We ran PET-OMat-S (machine-learned potential) on CePrH4 [R-3m] and found that its bulk modulus is 62 GPa.
When Mg10GaBi [C2] is calculated with SevenNet-0 (machine-learned potential), the bulk modulus is 37 GPa.
We ran MACE-MPA-0 (machine-learned potential) on NaLaOS [No. 129] and found that its bulk modulus is 60 GPa.
We ran SevenNet-l3i5 (machine-learned potential) on cadmium platinum hydride (CdPtH₆) [No. 148] and found that its bulk modulus is 19 GPa.